{"compound": "(101)-oriented α-cristobalite SiO2 with a single-silanol surface concentration of 4.9 × 10¹⁴ cm⁻²", "system": "Sb atom (in C8H23OSb2Si2; bonded to 2 Si and Sb) of the adsorbed product of the step O-Sb(OEt)2* + Sb(SiMe3)3 → O-Sb(OEt)(Sb(SiMe3)2)* + SiMe3(OEt) (earlier: Sb(OEt)3 binds at O-H and loses OEt as EtOH), coverage 0.61 × 10¹⁴ cm⁻²", "method": "PBEsol ΔSCF on r2SCAN+rVV10 geometries", "remark": "not checked against measurements; the product may have lower forms; less sure, as electrons probably drifted into a level that the hole pulls down", "core-level Sb 3d5/2 binding-energy shift (relative to Sb bonded to 3 Si in gaseous Sb(SiMe3)3) [eV]": 0.46}